Computed values

TlLaP2Se6 (space group P21/c); r2SCAN+rVV10; net spin moment: 0.00 μ_B/atom
BaAg6O8Cl (space group Fm-3m); r²SCAN; net spin moment: 0.00 μ_B/atom
GaO(OH) (space group P21/m); r2SCAN+rVV10; net spin moment: 0.00 μ_B/atom
SrPtI$_6$ (space group C2/c); r2SCAN+rVV10; net spin moment: 0.00 μ_B/atom
AgBTe$_2$ (space group I$\bar{4}$2d); r2SCAN+rVV10; net spin moment: 0.00 μ_B/atom
Na3CuOTe (space group I4mm); r²SCAN; net spin moment: 0.00 μ_B/atom
magnesium tetrafluoroborate (Mg(BF$_4$)$_2$) (space group P1); r2SCAN+rVV10; net spin moment: 0.00 μ_B/atom
MgP2O6 (space group P43212); r²SCAN; net spin moment: 0.00 μ_B/atom
YBi$_2$O$_3$Cl$_3$ (space group Pmmn); r2SCAN+D4; net spin moment: 0.00 μ_B/atom
Ti$_2$NbH$_2$ (space group I4/mmm); r²SCAN; net spin moment: 0.00 μ_B/atom
tetragonal magnesium orthotitanate; r2SCAN+rVV10; net spin moment: 0.00 μ_B/atom
NaCaSbTe3 (space group P3m1); r²SCAN; net spin moment: 0.00 μ_B/atom
Li$_2$SeCl$_6$ (space group C2); r2SCAN+rVV10; net spin moment: 0.00 μ_B/atom
Rb$_2$ZrSnTe$_4$ (space group C2/c); r2SCAN+rVV10; net spin moment: 0.00 μ_B/atom
NaWO$_2$N (space group Pmc2$_1$); r2SCAN+rVV10; net spin moment: 0.00 μ_B/atom
B8 magnesium telluride; PBE; net spin moment: 0.00 μ_B/atom
NbRh$_2$B$_2$ (space group P3$_1$); r²SCAN; net spin moment: 0.00 μ_B/atom
K$_2$TiSi$_3$O$_9$ (space group P6$_3$/m); r²SCAN; net spin moment: 0.00 μ_B/atom
DyMoB$_4$ (space group Pbam); r²SCAN (remark: 4f moments left out); net spin moment: 0.00 μ_B/atom
HfH$_2$Br$_2$ (space group P$\bar{3}$m1); optB86b-vdW; net spin moment: 0.00 μ_B/atom
RhZn$_2$ (space group P4/mmm); r²SCAN; net spin moment: 0.00 μ_B/atom
LiAcSb$_2$ (space group P4/nmm); r2SCAN+rVV10; net spin moment: 0.00 μ_B/atom
Hg2CdTe2I2 (space group I212121); r2SCAN+rVV10; net spin moment: 0.00 μ_B/atom
HoCu3Cl6 (space group R3, #146); r²SCAN (remark: 4f moments left out); net spin moment: 0.00 μ_B/atom
Sr$_6$C$_{20}$P$_3$ (space group P$\bar{1}$); r²SCAN; net spin moment: 0.00 μ_B/atom
ZnWO4 (space group P2/c); r2SCAN+D4; net spin moment: 0.00 μ_B/atom
Cd$_4$PI$_5$ (space group Pmm2); r2SCAN+rVV10; net spin moment: 0.00 μ_B/atom
Pb$_2$HfTiO$_6$ (space group I4mm); r²SCAN; net spin moment: 0.00 μ_B/atom
CaIrO3-type sodium magnesium fluoride; r²SCAN; net spin moment: 0.00 μ_B/atom
Sr$_2$CuZn$_2$P$_3$ (space group P6$_3$/mmc); r²SCAN; net spin moment: 0.00 μ_B/atom
Sc2Ge2O7 (space group Fd-3m); r²SCAN; net spin moment: 0.00 μ_B/atom
Ba$_2$PtGa (space group R3m); PBEsol; net spin moment: 0.00 μ_B/atom